(101) surface of α-cristobalite SiO₂ with 4.9 Q³ silanols/nm², band of the rock of CH3 bonded to N (mixed with the antisymmetric N-C stretch of CH3 bonded to N; the 2nd highest in wavenumber of 3 such; 8 modes per cell) at the reacting site after the step Zn-O-H* + Hf(NMe2)4 → Zn-O-Hf(NMe2)3* + HNMe2 (earlier: ZnMe2 binds at O-H and loses Me as CH4, then H2O replaces the grafted group's Me with OH, releasing CH4), cell covering 1.6 square nanometres by rev-vdW-DF2 (remark: not checked against measurements; the product may have lower forms) → infrared band strength per cell for out-of-plane polarisation 6.2 km/mol
a-InGaZnO₄ (6.9 OH/nm²), band of the O-H stretch of OH bonded to Ga (one mode per cell) at the reacting site before the step O-H* + WF6 → O-WF5* + HF, cell covering 1.2 square nanometres by DFT-PBEsol (remark: not checked against measurements; one small patch, and a learned potential made the glass) → infrared band strength per cell for out-of-plane polarisation 11 km/mol
H-saturated Si(100)-2×1 (two H per dimer, one on each Si), band of the bend of SiH bonded to three Si (8 modes per cell) at the reacting site before the step Si-H* + Mo(NtBu)2(NMe2)2 → Si-Mo(NtBu)2(NMe2)* + HNMe2, cell covering 1.2 square nanometres by DFT-PBEsol (remark: not checked against measurements) → infrared band strength per cell for out-of-plane polarisation 0.6 km/mol
bare (0001) surface of β-Si₃N₄, band of the N-C stretch of CH2 bonded to C and N (mixed with the C-C stretch of CH3 bonded to C; the 3rd highest in wavenumber of 4 such; 2 modes per cell) at the reacting site after the step Hf(NEtMe)4 → Hf(NEtMe)3* + NEtMe*, cell covering 1.5 square nanometres by DFT-PBEsol (remark: not checked against measurements; the product may have lower forms; rough, from few k-points) → per-cell infrared absorption intensity summed over x and y in the surface plane 53 km/mol